Computed values

SiCl₃N(C(CH₃)(NCH₃))(CH₃)(ads) → SiCl₂N(C(CH₃)(NCH₃))(CH₃)(ads) + Cl(ads) on NiSi(010) with Ni/Si termination (axes b < a < c) by r2SCAN+rVV10//rev-vdW-DF2 (remark: the same calculation in rev-vdW-DF2 missed its lab check; the saddle is mainly another motion than the bond's breaking) → transition-state energy relative to the gas-phase reactant -1.36 eV
amorphous oxide of Ga and Zn in the atomic ratio 1:2, Zn atom (bonded to 4 O; 3.55 Å from the defect) at interstitial H (charge -1; as a hydroxyl; nearest metals Zn at 2.4 Å, Ga at 2.6 Å, Zn at 2.6 Å, Ga at 2.6 Å and Zn at 3.0 Å) by r2SCAN (remark: such values missed their lab check; a learned potential made the glass; metals trap two of the electrons, and in HSE06 such forms are almost never as stable as charge +1; the sign means little, as η is near 1) → ⁶⁷Zn NMR quadrupolar coupling parameter C_Q 22.5 MHz, EFG asymmetry parameter η 0.95
amorphous In-Ga-Zn-O (In:Ga:Zn = 3:1:1), Ga atom (with a share of the trapped electrons; neighbours O at 1.87, 1.87 and 1.93 Å; nearest metal In at 2.65 Å; 3.41 Å from the defect) at interstitial H (charge -1; as a hydroxyl; nearest metals Ga at 2.4 Å, In at 2.5 Å, In at 2.6 Å, Ga at 2.9 Å and In at 3.1 Å) by r2SCAN ΔSCF (remark: not checked against measurements; a learned potential made the glass; it may ionize in a larger cell; metals trap two of the electrons, and in HSE06 such forms are almost never as stable as charge +1; includes a lasting rearrangement of the glass; without the cell's charged background, about 0.2 eV higher per unit of positive charge) → ΔE_B(Ga 2p) with respect to the pristine-film Ga average -0.70 eV
Ta substituting for one Ti atom in the outermost layer of the Si/Ti-terminated C54-TiSi₂(131) surface, indices refer to a cell with a < b < c by r2SCAN+rVV10 on rescaled rev-vdW-DF2 geometries (remark: the same calculation in rev-vdW-DF2 missed its lab check on pure metals) → substitution energy of Ta for Ti relative to bulk Ta and bulk Ti 0.85 eV, impurity segregation energy, E(this site) − E(same site type 4.6 Å deep) 0.68 eV